Computed values

optB86b-vdW run on CH2ClI (space group Pna21), at 4 GPa finished: conduction-band effective mass = 1.14 m0
r2SCAN+rVV10 run on Pb3CdSe4 (space group Amm2) finished: conduction-band effective mass = 0.15 m0
mTASK run on Na2SiAsP (space group Ima2) finished: conduction-band effective mass = 0.79 m0
r2SCAN+D3(BJ) run on C4H6N4O3Se2 (space group P-1), at 2 GPa finished: conduction-band effective mass = 2.17 m0
rVV10 run on monochlorogermane (GeH3Cl) (space group Cmc21), at 1 GPa finished: conduction-band effective mass = 0.48 m0
r2SCAN run on Cs2BaGe2Te4 (space group C2/m), on the lattice of Cs2BaSn2Te4 finished: conduction-band effective mass = 0.31 m0
rev-vdW-DF2 run on Al6Se5S (space group P3m1) finished: conduction-band effective mass = 0.45 m0
BLYP+D3 run on ordered Cd2Sn0.5Si0.5O4 (space group P3m1) finished: conduction-band effective mass = 0.21 m0
r2SCAN-L run on elemental nitrogen (N) (space group P-1), at 3 GPa finished: conduction-band effective mass = 1.18 m0
GAM run on Li2HPS4 (space group P1) finished: conduction-band effective mass = 1.27 m0
PBEsol run on ordered Mg0.5Zn0.5O (space group Cm), +1.6% biaxial strain in the (001) plane finished: conduction-band effective mass = 0.25 m0
WC run on PbZn3Se2Te2 (space group Pmm2) finished: conduction-band effective mass = 0.25 m0
HSE06 run on PbCd3S4 (space group Pm), +2.25% biaxial strain in the (001) plane, other dimensions held finished: conduction-band effective mass = 0.29 m0
r2SCAN run on Hg3STe2 (space group P1) finished: conduction-band effective mass = 0.55 m0
r2SCAN+D3(BJ) run on C2P2O6S2 (space group C2/c), at 6 GPa finished: conduction-band effective mass = 1.14 m0
r2SCAN run on ordered Ba2.5Sr0.5Ti2O7 (space group Amm2), at 1.5 GPa finished: conduction-band effective mass = 0.67 m0
HSE06+D3(BJ) run on C4Cl6 (space group C2/m) finished: conduction-band effective mass = 1.58 m0
TASK run on LiHfRhGe (space group F-43m) (remark: doubtful) finished: conduction-band effective mass = 0.62 m0
HSE06+D3(BJ) run on C10H10Br4N2Zn (space group P21/c) finished: conduction-band effective mass = 4.08 m0
HSE06 run on CaZrN2O8 (space group P-3) (remark: doubtful) finished: conduction-band effective mass = 4.17 m0
LDA run on KTlBr2 (space group R-3m) finished: conduction-band effective mass = 0.37 m0
PBEsol run on ordered BeHg0.5Zn0.5Te0.5Se1.5 (space group Cm), +1.6% biaxial strain in the (001) plane finished: conduction-band effective mass = 0.10 m0
HSE12 run on beta-acetonitrile (ethanenitrile) (space group Cmc21), at 1 GPa finished: conduction-band effective mass = 1.09 m0
HSE06+D3(BJ) run on C2N2Se3 (space group Pnma), at 2 GPa finished: conduction-band effective mass = 0.63 m0